Simulation summary

LAK on r2SCAN geometries predicts that a Ga atom (bonded to 4 O; 3.79 Å from the defect) at interstitial H (charge -1; as a hydroxyl; nearest metals Ga at 2.4 Å, In at 2.7 Å, In at 2.8 Å, In at 2.8 Å and In at 3.2 Å) in amorphous In-Ga oxide (In:Ga = 2:1) (remark: such values missed their lab check; a learned potential made the glass; it may ionize in a larger cell; metals trap two of the electrons, and in HSE06 such forms are almost never as stable as charge +1) has a ⁷¹Ga quadrupole coupling C_Q (eQV_zz/h) of 18.1 MHz. detailed balance with unit sticking on RPBE//rev-vdW-DF2 gives AlClF₂ on the mixed aluminum/rhodium-terminated RhAl (110) surface (remark: the same calculation in rev-vdW-DF2 missed its lab check on binding energies; some starts fell apart, so it may be short-lived) a common logarithm of the desorption rate coefficient k_des in s⁻¹ at 200 °C of 5.1, a common logarithm of the desorption rate coefficient k_des in s⁻¹ at 300 °C of 7.1 and a common logarithm of the desorption rate coefficient k_des in s⁻¹ at 400 °C of 8.5. r2SCAN + Landauer transport gives the Al-terminated θ-CuAl2(110) / 7 atomic planes of N-terminated rock-salt TiN(111) / Al-terminated θ-CuAl2(110) junction (listed from the bottom up, matched at 7:19:7 surface cells, strained by up to 1.8%, each crystal's close-packed rows turned from the last one's by 10° then 10°) (remark: this method missed its lab check on sharp joins of pure metals; an idealized interface; may not be converged; a layer is distorted or partly rebuilt; a lower structure may exist) an area-specific resistance of 6.30 fΩ m², an electron reflection coefficient R (mean) of 85.1 % and a Landauer conductance per unit cross-sectional area of 0.1350 ×10¹⁵ S/m². r2SCAN-D4//ωB97X-D3(BJ) gives dissociative electron attachment to gas-phase SiHCl₂Br yielding Br⁻ and SiHCl₂ (remark: not checked against measurements) a thermodynamic threshold (T = 0 K) of 0.56 eV. r2SCAN with half a core hole gives an O atom (neighbours Ga at 1.86 Å (which has 4 O), Ga at 1.89 Å (5 O), Ga at 1.94 Å (5 O)) in glassy Ga₂O₃ (melt-quench model no. 1, without defects, 1 eV smearing, energy calibration from the experimental ZnO peak position) (remark: such values missed their lab check; a learned potential made the glass) an O K-edge XANES onset energy at σ = 0.25 Mb of 533.33 eV, an O K-edge absorption centroid position in the 528–548 eV window of 539.26 eV, an energy of the 1st of 3 peaks in the oxygen K-edge X-ray absorption spectrum of 535.5 eV, an O K-edge absorption peak energy (2nd of 3 peaks) of 538.2 eV and an O K-edge XANES peak position (peak 3 of 3) of 544.8 eV. r2SCAN+rVV10 predicts that a 3-atom Sn cluster on bare AlN(10-10) (lowest form found, unreacted with the surface) (remark: this method missed its lab check) has a binding energy per atom relative to isolated adatoms (positive = bound) of 0.51 eV, an adatom detachment energy (one atom, final state an isolated adatom) of 0.93 eV and a per-atom atomisation energy of the adsorbed cluster into gas-phase atoms, leaving the clean slab of 3.36 eV. ωB97M-V//ωB97X-D3(BJ) predicts that SiBr₄ + HCOOH → SiBr₃OCHO + HBr (gas-phase protonolysis) has a transmission coefficient κ (Eckart tunneling, highest TS, 100 °C) of 1, a transmission coefficient κ (Eckart tunneling, highest TS, 200 °C) of 1, a transmission coefficient κ (Eckart tunneling, highest TS, 300 °C) of 1 and a transmission coefficient κ (Eckart tunneling, highest TS, 400 °C) of 1. transition-state theory on optB88-vdW//r2SCAN+rVV10 gives the reaction [C2H3O2]* + HfCl4 → Cl* + [C2H3O2]HfCl3* at a full inhibitor layer of acetic acid (bound by AcOH → C2H3O2* + ½ H2; 5.6 per nm²) on bare TiN(100) (1.78 nm² cell, gas at 10 Pa) (remark: not checked against measurements; from a constrained structure, not a true saddle; with estimated vibrations) an Arrhenius parameter E_a for the rate constant from the adsorbed state at 250 °C of 1.36 eV, a log10(k/s⁻¹) from the adsorbed state at 250 °C of -1.5 and a log10 of the fraction of impinging molecules that react at 250 °C of -14.4. DFT-r2SCAN predicts that a Ga atom (bonded to 4 O and 1 H; to 4 O without the defect; 1.95 Å from the defect) at an O vacancy holding one H (charge -1; as H on metal; the missing O was bonded to 3 In; nearest metals In at 1.9 Å, In at 1.9 Å, In at 2.0 Å, Zn at 2.9 Å and Ga at 3.5 Å) in non-crystalline InGaZnO₄ formed by cooling at 3 kelvin per picosecond (remark: not checked against measurements; a learned potential made the glass; metals trap two of the electrons, and in HSE06 such forms are almost never as stable as charge +1; includes a lasting rearrangement of the glass; without the cell's charged background, about 0.2 eV higher per unit of positive charge; with the core hole its sign may differ) has a Ga 1s binding energy shift in the initial-state approximation, relative to the Ga mean in the pristine film of 0.28 eV and an initial-state gallium 1s core-electron binding energy minus that of the same atom without the defect of -0.29 eV. r2SCAN+rVV10 predicts that the band of the bend of OH bonded to Si (mixed with the motion of the slab's own bonds; the 2nd highest in wavenumber of 3 such; one mode per cell) at the reacting site before the step Hf-O-H* + ZrCl4 → Hf-O-ZrCl3* + HCl (earlier: HfCl4 binds at O-H and loses Cl as HCl, then H2O replaces the grafted group's Cl with OH, releasing HCl (three times)) on α-cristobalite SiO₂(101) with a single-silanol density of 4.9 nm⁻² (in-plane cell area of 1.6 nm²) has a contribution of the assigned motion to the band of 73 %. DFT-PBEsol gives rutile TiO₂ codoped with 1 Bi_Ti and 1 F_O per 8 f.u. (most stable configuration found, fully relaxed cell, monoclinic Cm, parent rutile axes with a ≤ b, monodomain, constant strain, T = 0 K) (remark: the same calculation in r2SCAN+rVV10 missed its lab check; undoped rutile TiO2 comes out much too soft) an average static dielectric constant of 48.0, a static k-value in the a direction of 42.0, a b-axis static dielectric constant of 42.0 and a c-axis static dielectric constant of 60.0. ωB97M-V//ωB97X-D3(BJ) predicts that Ta(OH)⁺(g) → Ta(g) + OH⁺(g) (remark: not checked against measurements; includes a large, rough spin-orbit shift; a ground state's spin is unsure; an atom's spin-orbit lowering may be too small) has a dissociation energy at 0 K of 10.70 eV. r2SCAN+rVV10 predicts that a free-standing (100) slab of monoclinic (P21/c) Hf₀.₅Zr₀.₅O₂ with 6 cation layers (alternating Hf and Zr planes, 1 O per surface per 27 Å² cell replaced by 2 Cl each) (remark: the same calculation in HSE06 missed its lab check; the k-mesh can miss a band edge) has an IP (bulk VBM, average of both sides) of 9.01 eV. optB88-vdW//rev-vdW-DF2 predicts that COH* dissociation into OH* and C* on the Al-terminated γ-TiAl(110) surface (remark: not checked against measurements) has a ΔE of reaction with adsorbates at infinite separation of -1.62 eV. r2SCAN+rVV10//rev-vdW-DF2 predicts that the reaction CH2CHCC* → CHCHCC* + H* on Si-terminated PtSi(011) (axes b < a < c) (remark: not checked against measurements; the surface itself rearranges) has a ΔE of reaction with adsorbates at infinite separation of -0.39 eV. r2SCAN+rVV10 predicts that the reaction Ru(dmpd)2 → C14H21Ru* + H* (by C-H scission; Ru(dmpd)2 = bis(2,4-dimethylpentadienyl)ruthenium) at a full inhibitor layer of aniline (bound by aniline → C6H6N* + ½ H2; 1.9 per nm²), less one molecule per cell, on clean (0001) facet of Ru (A = 1.57 nm² per cell) (remark: not checked against measurements) has a transition-state energy referenced to the reactants at infinite separation of -2.64 eV, an activation energy from the adsorbed state of 0.04 eV, a change in transition-state energy on inhibition, inhibited minus uninhibited, most favourable site on each surface of 1.01 eV and a reaction energy before product desorption, relative to the separated reactants of -3.31 eV. transition-state theory on CCSD(T)//PBE0-D3(BJ) gives the gas-phase reaction Si(nPr)Cl3 + H2O → Si(nPr)Cl2(OH) + HCl (remark: not checked against measurements; the barrier from the reactants' complex may be much higher) a lg(k′/s⁻¹) at 200 °C and 100 Pa coreactant partial pressure, pseudo-first-order of -7.4, a lg(k′/s⁻¹) at 300 °C and 100 Pa coreactant partial pressure, pseudo-first-order of -5.8 and a lg(k′/s⁻¹) at 400 °C and 100 Pa coreactant partial pressure, pseudo-first-order of -4.6. scalar-relativistic Hartree-Fock predicts that a two-atom system of uncharged K and Mo in free space (lowest electronic state found, relative to the separated-atom limit) (remark: not checked against measurements) has an interaction energy at a separation of 0.25 Å of 8539.3 eV, an interaction energy at a separation of 0.3 Å of 5653.1 eV, an interaction energy at a separation of 0.35 Å of 3935.1 eV, an interaction energy at a separation of 0.4 Å of 2725.0 eV, an interaction energy at a separation of 0.45 Å of 1949.5 eV and an interaction energy at a separation of 0.5 Å of 1440.7 eV. ωB97M-V//ωB97X-D3(BJ) predicts that gaseous ScCl3(PH3) (name: trichloro(phosphine)scandium) has a Cl 3p contribution to the orbital from which the electron is removed in vertical ionisation of 100 % and an RMS radius of the vertically ionized orbital of 2.5 angstrom. r2SCAN with HSE06 band edges predicts that the point defect Bi_P in Al₃GaP₄ [P4̄3m] (atomically ordered alloy) (remark: such peaks were too low in GaN) has a luminescence band maximum for radiative capture of an electron by the defect with charge +1 of 1.78 eV. LAK on r2SCAN+rVV10 geometries predicts that Nb-doped 2H-MoTe₂ (P63/mmc) with 3.12% of Mo sites substituted (4.1×10²⁰ cm⁻³) (neutral dopants periodically arranged in the layered bulk, cell fixed to the undoped r2SCAN+rVV10 one, spin-orbit interaction omitted) (remark: the same calculation in HSE06 missed its lab check; the sampled k-points may miss some valleys) has a hole optical effective mass of 1.15 m_e and a ħω_p of 0.697 eV. CCSD(T)//ωB97X-D3(BJ) gives gaseous NHBr2 (name: dibromoamine) a VIE of 9.89 eV. RPBE//rev-vdW-DF2 gives the reaction 6 Zn(C2H5)2(g) + 2 MoOF4(g) → Mo(s) + MoO2F2(g) + 6 Zn(C2H5)F(g) + 3 C2H4(g) + 3 C2H6(g) (remark: this method missed its lab check, putting depositions too far uphill) a ΔE_elec of reaction of -1.10 eV, a reaction free energy at 200 °C with each gas at 1 bar of -4.64 eV, a reaction free energy at 300 °C with each gas at 1 bar of -5.34 eV and a reaction free energy at 400 °C with each gas at 1 bar of -6.01 eV. r2SCAN+rVV10 predicts that one Ti atom on a substrate-free GaS single layer with an isolated S vacancy in the uppermost S plane (at the site of strongest binding) (remark: a lower state that displaces an atom of the sheet isn't counted) has a Δz from the sheet mid-plane (positive upward) of 0.06 angstrom, a net Bader charge of Ti of 1.17 e, a local magnetic moment on the Ti atom from Hirshfeld partitioning of 0.00 μB, a M_tot of 0 μB, a r_min(Ti–Ga) of 2.47 angstrom and a r_min(Ti–S) of 2.61 angstrom.